Simulation summary

According to ωB97M-V//ωB97X-D3(BJ), the gas-phase dissociation SnCpCl3⁻ → SnCpCl2 + Cl⁻ (remark: not checked against measurements) has a dissociation energy D_0 of 2.08 eV. According to ωB97M-V//ωB97X-D3(BJ), the dissociation of gas-phase WF4Cl2⁺ into WF3Cl2⁺ and F (remark: not checked against measurements) has a dissociation energy D_0 of 1.96 eV. At the ωB97M-V//ωB97X-D3(BJ) level, the gas-phase dissociation GaCl(NEtMe)⁻ → GaCl⁻ + NEtMe (remark: not checked against measurements) shows a dissociation energy D_0 of 2.96 eV. According to ωB97M-V//ωB97X-D3(BJ), the gas-phase dissociation TiF(NMe2)⁺ → Ti(NMe2)⁺ + F (remark: not checked against measurements) has a dissociation energy D_0 of 5.82 eV. At the ωB97M-V//ωB97X-D3(BJ) level, the fragmentation pathway [SbFCl]⁺ → SbCl + [F]⁺ (gas phase) (remark: not checked against measurements) shows a dissociation energy D_0 of 13.32 eV. According to ωB97M-V//ωB97X-D3(BJ), the fragmentation pathway [CF2]⁺ → CF + [F]⁺ (gas phase) (remark: not checked against measurements) has a dissociation energy D_0 of 11.40 eV. At the ωB97M-V//ωB97X-D3(BJ) level, the gas-phase dissociation MoCpMe(CO)⁺ → MoCpMe + CO⁺ (remark: not checked against measurements) shows a dissociation energy D_0 of 9.48 eV. At the ωB97M-V//ωB97X-D3(BJ) level, the reaction GaCl2(OH2)⁺(g) → GaCl2(g) + H2O⁺(g) (remark: not checked against measurements) shows a dissociation energy D_0 of 6.10 eV.